DFT results

Q: What does PBE+D4 give for a (001)-oriented Al1 Cu1 surface [Pmmn, no. 59] (20.7 Å thick film)?
A: The N(E) within ~0.2 eV of EF is 0.320 states/eV per atom.

Q: What does PBEsol give for a (110)-oriented CsCl-type CoAl surface (22.2 Å thick film)?
A: The N(E) within ~0.2 eV of EF is 0.481 states/eV per atom.

Q: What does LDA give for a (110)-oriented B2 ScRu surface (9.1 Å thick film)?
A: The N(E) within ~0.2 eV of EF is 1.000 states/eV per atom.

Q: What does PW91 give for rocksalt SnSb [Fm-3m, no. 225]?
A: The N(E) within ~0.2 eV of EF is 0.437 states/eV per atom and the mean magnitude of the group velocity on the Fermi surface is 13.58 10⁵ m/s.

Q: What does revPBE give for a (010)-oriented Nb2 O8 V1 W1 surface [Cmm2, no. 35] (3.4 Å thick film) (remark: not the ground state)?
A: The N(E) within ~0.2 eV of EF is 0.345 states/eV per atom, the spin polarization around the Fermi energy is 35.55 % and the largest local spin magnetic moment μ_spin is 2.513 μB.

Task: estimate the PBE+D3(BJ) result for a 2D form of Se2 Ta1 [P63/mmc, no. 194] (2 layers thick).
Answer: N(E) within ~0.2 eV of EF 0.804 states/eV per atom

Task: estimate the LDA result for the (101) surface of Co2B [I4/mcm] (6.5 Å film).
Answer: N(E) within ~0.2 eV of EF 1.315 states/eV per atom, spin polarization around the Fermi energy -59.16 % and largest local spin magnetic moment μ_spin 1.186 μB

Task: estimate the PBE result for TiTaRu2 [P4/mmm].
Answer: N(E) within ~0.2 eV of EF 0.767 states/eV per atom and mean magnitude of the group velocity on the Fermi surface 3.328 10⁵ m/s